Simulation summary

* 4H-SiC [P63mc], In on C's site, 4H polytype, hexagonal (h) C site, charge +1, 2 unpaired electrons, no free-carrier scattering, 1e20 defects/cm³: r2SCAN + T-matrix and Boltzmann transport (remark: this method missed its lab check on dopants that give free carriers; the defect's scattering is probably a little low; leaves out scattering by the defect's spin or reorientation) mean phonon-defect scattering rate at 2 THz (force-constant perturbation only) 0.73 ns⁻¹, mean phonon-defect scattering rate at 3 THz (force-constant perturbation only) 4.2 ns⁻¹, mean phonon-defect scattering rate at 4 THz (force-constant perturbation only) 17 ns⁻¹, mean phonon-defect scattering rate at 6 THz (force-constant perturbation only) 320 ns⁻¹, mean phonon-defect scattering rate at 8 THz (force-constant perturbation only) 230 ns⁻¹, mean phonon-defect scattering rate at 12 THz (force-constant perturbation only) 140 ns⁻¹